Simulation summary

Q: What does hybrid DFT (HSE06) give for interstitial O near the interface of SiO2 on the polar faces of 4H-SiC (4.9 Å into the 4H-SiC from interface 2, the C face, (000-1), of 4H-SiC against SiO2, bonded to 1 C + 2 Si at charge +2, bonded to 3 Si at charge -2) (remark: one site in one model; a metastable level; this method missed its lab check; includes rebonding)?
A: The fixed-geometry -2 → -1 level above the valence-band edge of 4H-SiC is 0.76 eV, the E<sub>relax</sub> after vertical transition (-2 → -1) is 1.41 eV and the configuration-coordinate difference ΔQ between the -1 and -2 charge states is 7.6 amu^½ Å.